We ran rev-vdW-DF2//r2SCAN+rVV10 on a neutral N atom on Si's site in clean Si(001)-2×1 with −3.0% in-plane biaxial strain (in-plane supercell area 2.22 nm²) (remark: r2SCAN+rVV10 missed its lab check; includes a rearrangement of the surface; the dopant has lost some of that site's bonds) and found that its segregation energy from the ninth atomic layer to the second atomic layer (negative if favourable) is -0.92 eV.

When a neutral Te atom on Ge's site in clean Ge(001)-(2×1) (in-plane supercell area 1.28 nm²) is calculated with rev-vdW-DF2//r2SCAN+rVV10 (remark: r2SCAN+rVV10 missed its lab check; may include the trapping of the dopant's carrier), the segregation energy from the ninth atomic layer to the second atomic layer (negative if favourable) is -1.48 eV, the segregation energy from the ninth atomic layer to the third atomic layer (under a dimer row) (negative if favourable) is -0.97 eV, the segregation energy from the ninth atomic layer to the fourth atomic layer (between the dimer rows) (negative if favourable) is -0.57 eV and the segregation energy from the ninth atomic layer to the sixth atomic layer (negative if favourable) is -0.29 eV.